Compound & Space group & Method & Remark & Result \\
\hline
rhombohedral RbYSTe & R3m, No. 160 & PBEsol & - & hole eff. mass (directional harmonic avg.) 0.384 m_e; G$_{VRH}$ 22.84 GPa; Young's modulus (Voigt–Reuss–Hill average) 56.94 GPa; C11 71.03 GPa; C12 20.09 GPa \\
SrSnTe2 & R-3m & PBEsol & - & hole eff. mass (directional harmonic avg.) 0.310 m_e; G$_{VRH}$ 22.71 GPa; Young's modulus (Voigt–Reuss–Hill average) 57.34 GPa; C11 67.34 GPa; C12 18.61 GPa \\
rhombohedral cadmium zinc telluride (CdZn$_4$Te$_5$) & R3m, No. 160 & r²SCAN+SOC & - & hole eff. mass (directional harmonic avg.) 0.237 m_e \\
TiSiO4 & F-43m & PBEsol & doubtful & hole eff. mass (directional harmonic avg.) 1.637 m_e \\
monoclinic Cs$_4$Au$_2$HCl & P2/m, No. 10 & LMBJ & - & hole eff. mass (directional harmonic avg.) 1.287 m_e \\
cubic intermetallic TiAuIn & F-43m, No. 216 & WC & - & hole eff. mass (directional harmonic avg.) 0.973 m_e; G$_{VRH}$ 41.53 GPa; Young's modulus (Voigt–Reuss–Hill average) 111.5 GPa; C11 159.7 GPa; C12 96.33 GPa \\
monoclinic calcium tantalum oxide (Ca$_3$Ta$_2$O$_8$) & C2/m, No. 12 & r²SCAN & doubtful: two programs disagree under PBEsol & hole eff. mass (directional harmonic avg.) 2.475 m_e \\
tetragonal B$_5$N$_4$Sb & I-4, No. 82 & TASK & - & hole eff. mass (directional harmonic avg.) 0.799 m_e \\